Calculated properties

Crystal & Symmetry & Case & Functional & Result \\
\hline
magnesium zinc sulfide Mg$_{2}$ZnS$_{3}$ & Fdd2, #43 & - & DFT (r2SCAN) & STH level depth 1.26 eV; self-trapping energy E$_{ST}$ of a hole 0.08 eV \\
barium strontium iron oxide BaSrFe$_{4}$O$_{8}$ & P-31m, #162 & start: r²SCAN & DFT (r2SCAN) & band gap of the r2SCAN starting point for G0W0 2.79 eV \\